Simulation summary

r2SCAN shifted to the HSE06 gap run on K2Bi(IO3)5 in Aem2 finished: refractive index at 589 nm (along a) = 2.02, refractive index at 589 nm (along b) = 2.06, refractive index at 589 nm (along c) = 2.03
HSE06 hybrid DFT run on C8H16N4S2 in C2/c finished: calculated band gap = 2.65 eV
r2SCAN meta-GGA run on YScSn in P4/nmm finished: net magnetic moment = 0.00 μB/atom
r2SCAN meta-GGA run on Sc4Au3Sn in R-3m, 119Sn Mössbauer spectrum finished: isomer shift against CaSnO3 or SnO2 (Sn) = 1.86 mm/s, quadrupole splitting (Sn) = -0.34 mm/s, field gradient Vzz (Sn) = 4.09 ×10²¹ V/m², field gradient's asymmetry (Sn) = 0.00